Simulation summary

## NaBaTiTaO6 (F-43m), (110) surface
r²SCAN results
specific surface energy: 1.2 J m⁻²

## Y<sub>2</sub>Ni<sub>2</sub>O<sub>7</sub>(2 1 1) surface (Fd-3m, no. 227), nonmagnetic calculation
r²SCAN results
specific surface energy: 1.6 J m⁻²

## (1 0 2)-oriented ThCr2Si2-type SmNi2As2 surface, spin polarization neglected
r²SCAN results
specific surface energy: 0.9 J m⁻²

## PbMgCl6 (P-31c), (0001) surface
r²SCAN results
specific surface energy: 0.0 J m⁻²

## Mg<sub>2</sub>RhGa(1 1 1) surface (Fm-3m, no. 225)
r2SCAN+rVV10 results
remark: perhaps lowered by a distortion
specific surface energy: 1.0 J m⁻²

## Tl<sub>5</sub>Bi<sub>3</sub>O(2 1 3) surface (I4/mcm, no. 140)
r2SCAN+rVV10 results
specific surface energy: 0.3 J m⁻²

## Ba12Br5F19 (P-62m), (21-30) surface
r²SCAN results
specific surface energy: 0.5 J m⁻²

## LaPa<sub>3</sub>N<sub>4</sub>(3 1 0) surface (Cmmm, no. 65)
r²SCAN results
specific surface energy: 1.6 J m⁻²

## Ag<sub>2</sub>GeTeS<sub>2</sub>(0 1 1) surface (Imm2, no. 44)
r2SCAN+rVV10 results
specific surface energy: 0.4 J m⁻²

## SrPd<sub>3</sub>Ti<sub>4</sub>O<sub>12</sub>(3 2 1) surface (Im-3, no. 204)
r²SCAN results
remark: may be polar
specific surface energy: 1.2 J m⁻²

## Pr<sub>3</sub>Si<sub>2</sub>(11-26) surface (R-3, no. 148)
PBEsol results
specific surface energy: 1.0 J m⁻²

## orthorhombic Y<sub>3</sub>Ge<sub>5</sub>(1 3 3) surface
r²SCAN results
specific surface energy: 0.9 J m⁻²

## Hf3O3N2 (Cmcm), (110) surface
r²SCAN results
specific surface energy: 1.2 J m⁻²

## LaRuSi2 (Cmcm), (130) surface
r²SCAN results
specific surface energy: 1.6 J m⁻²

## MgCd<sub>2</sub>BeS<sub>4</sub>(0 3 2) surface (Pc, no. 7)
r2SCAN+rVV10 results
remark: perhaps lowered by a distortion
specific surface energy: 0.6 J m⁻²

## TaIr7 (P-6m2), (10-12) surface
r²SCAN results
specific surface energy: 2.9 J m⁻²

## CoAl<sub>3</sub>(2 0 1) surface (Pnma, no. 62), nonmagnetic calculation
r²SCAN results
specific surface energy: 1.6 J m⁻²

## Ru<sub>3</sub>Rh<sub>3</sub>Pt<sub>4</sub>Ge<sub>2</sub>(0001) surface (P3m1, no. 156)
r2SCAN+rVV10 results
specific surface energy: 1.7 J m⁻²

## Zn(OH)F (Pnma), (100) surface
r²SCAN results
specific surface energy: 0.5 J m⁻²

## Li<sub>8</sub>Ca(1 1 0) surface (I4/mmm, no. 139)
r²SCAN results
specific surface energy: 0.4 J m⁻²

## La<sub>2</sub>Tm<sub>3</sub>Ru<sub>2</sub>(1 1 0) surface (C2/c, no. 15)
r²SCAN results
specific surface energy: 1.0 J m⁻²

## B6AsP5 (P31m), (20-21) surface
r²SCAN results
remark: may be polar
specific surface energy: 2.3 J m⁻²

## SnGe<sub>2</sub>(11-23) surface (P-3m1, no. 164)
r²SCAN results
specific surface energy: 1.0 J m⁻²

## BaSrSiO<sub>4</sub>(1 0 0) surface (P2<sub>1</sub>2<sub>1</sub>2<sub>1</sub>, no. 19)
r²SCAN results
specific surface energy: 0.9 J m⁻²

## Hf4Ru3Rh (Im-3m), (110) surface
r²SCAN results
specific surface energy: 2.2 J m⁻²

## L21 Ni<sub>2</sub>ZrSn(2 1 0) surface, nonmagnetic calculation
r²SCAN results
specific surface energy: 1.8 J m⁻²

## (2-1-11)-oriented SrLuScGa2OS6 surface (P312)
r2SCAN+rVV10 results
specific surface energy: 0.6 J m⁻²

## Nb<sub>2</sub>GeC MAX phase(10-10) surface (P6<sub>3</sub>/mmc, no. 194)
r²SCAN results
specific surface energy: 1.9 J m⁻²

## SrMgB<sub>2</sub>O<sub>5</sub>(2 2 1) surface (C2/c, no. 15)
r²SCAN results
specific surface energy: 0.8 J m⁻²

## ZrTaRu<sub>2</sub>(1 1 1) surface (Fm-3m, no. 225)
r2SCAN+rVV10 results
specific surface energy: 2.7 J m⁻²

## La15CuO24 (C2), (21-1) surface
r²SCAN results
remark: may be polar
specific surface energy: 0.8 J m⁻²

## ordered Ga<sub>0.5</sub>Al<sub>0.5</sub>F<sub>3</sub>(1 1 0) surface (Fm-3m, no. 225)
r²SCAN results
specific surface energy: 0.9 J m⁻²